Simulation summary

Task: estimate the scalar-relativistic LDA result for an isolated pair of neutral Ca and Re atoms (lowest electronic state found, relative to the separate atoms) (remark: not checked against measurements; lacks spin-orbit coupling, which matters here).
Answer: energy relative to the separated atoms at R = 1 Å 134.9 eV, energy relative to the separated atoms at R = 1.1 Å 83.83 eV, energy relative to the separated atoms at R = 1.2 Å 52.42 eV, energy relative to the separated atoms at R = 1.3 Å 32.21 eV, energy relative to the separated atoms at R = 1.4 Å 19.07 eV and energy relative to the separated atoms at R = 1.5 Å 10.82 eV

Task: estimate the RPBE result for Cl adatom on clean W(110) (0.88/nm² coverage).
Answer: shortest adsorbate–surface Cl–W distance 2.51 Å